{"compound": "In5GaSb6", "space_group": "C2/m", "method": "DFT (LDA)", "remark": "doubtful: it includes the strain energy of another functional's geometry", "formation enthalpy [eV/atom]": 0.01}
{"compound": "MgZrO3", "space_group": "Cm", "system": "-2.4% biaxial strain in the (001) plane", "method": "DFT-PBE", "cell volume per atom [Å³/atom]": 12.0}